{"formula": "YInB2N4", "sg": "R3m", "xc": "PET-OMAD-S+D3(BJ) (machine-learned potential)", "bulk modulus [GPa]": 89}
{"formula": "MnFePtNi", "sg": "P4mm", "xc": "MACE-MPA-0 (machine-learned potential)", "elastic constant C44 [GPa]": 115.4}
{"formula": "B2 CsBr", "case": "lattice parameters set to CsAu values", "xc": "GW (G0W0@PBE)", "calculated smallest direct gap [eV]": 6.606, "measured": "unstrained CsBr (CsCl type, Pm-3m): band gap = 7.3 eV (mostly low-temperature values)"}
{"formula": "SnSi4C5", "sg": "I-4", "case": "pressure: 3 GPa", "xc": "PBEsol", "lattice constant a [Å]": 7.047, "lattice constant c [Å]": 4.473, "density [g/cm³]": 4.352, "mean distance to the nearest neighbour [Å]": 1.905, "shortest distance from Si to its first shell of neighbours [Å]": 1.876, "longest distance from Si to its first shell of neighbours [Å]": 1.909}
{"formula": "AgCuGa", "sg": "I4mm", "xc": "PBEsol", "volume [Å³/atom]": 14.4}
{"formula": "alpha-MgCl2", "sg": "R-3m", "case": "biaxially strained by +2.4% in the (0001) plane", "xc": "r2SCAN+D4", "lowest optical phonon at the zone centre (negative if imaginary) [cm⁻¹]": 158.1}
{"formula": "SrCoF4", "sg": "I4/mcm", "xc": "r²SCAN", "net magnetic moment [μB/atom]": 0.50}
{"formula": "Lu2Pt8GaSb", "sg": "R3m", "case": "at 10 GPa", "xc": "PBEsol", "lattice constant a [Å]": 5.206, "lattice constant c [Å]": 25.64, "density [g/cm³]": 17.40, "mean distance to the nearest neighbour [Å]": 2.701, "shortest distance from Ga to its first shell of neighbours [Å]": 2.789, "longest distance from Ga to its first shell of neighbours [Å]": 2.789}
{"formula": "Si8C3Ge5", "sg": "Pm", "xc": "PBEsol", "volume [Å³/atom]": 17.1}
{"formula": "Ge5Si7", "sg": "P3m1", "case": "uniaxial strain ε = -1% along [1-100]", "xc": "Tersoff (force field)", "volume [Å³/atom]": 20.9}
{"formula": "In2AlP3", "sg": "P3m1", "case": "uniaxial strain ε = -1.6% along [0001]", "xc": "LDA", "calculated band gap [eV]": 0.94}
{"formula": "Sb2Se3", "case": "two-dimensional structure", "xc": "PBE", "lattice constant a [Å]": 4.037, "lattice constant b [Å]": 10.49, "mean distance to the nearest neighbour [Å]": 2.699, "height between the outermost atoms [Å]": 5.873}